When the (110) Al2InNi3 surface in No. 123 (thickness t = 8.3 Å) is calculated with hybrid DFT (HSE06), the work function is 4.65 eV. We ran r²SCAN+rVV10 on a neutral Mn-on-Au antisite defect (site 3 of 5) in Ag3Au12Mn in No. 123 (32-atom simulation cell) and found that its electronic density of states near the Fermi level (within about 0.4 eV) is 0.310 states/eV per atom, its spin polarisation near the Fermi level is -4.80 %, its net magnetic moment of the simulation cell (spin only) is 13.44 Bohr magnetons and its max. atomic spin moment ms is 4.456 Bohr magnetons. We ran DFT-PBEsol on SnZn3Pd4La4 in No. 6 and found that its electronic density of states near the Fermi level (within about 0.4 eV) is 0.560 states/eV per atom, its isotropic shear modulus μ (Hill approximation) is 23.02 GPa, its aggregate Young's modulus Y (VRH) is 63.36 GPa, its maximum zone-centre vibrational frequency of the computational cell is 168.8 cm^-1, its E_mix (ref. LaPdZn and LaPdSn, both Pnma) is 4.688 meV per atom and its Hill-averaged Poisson ratio is 0.376. When H substituting for O in scheelite-type SrMoO4 in I41/a (12.5% H) is calculated with MS1, the calculated widest band gap in the vicinity of the Fermi level is 2.754 eV and the calculated gap between the highest occupied and lowest unoccupied levels is 1.057 eV.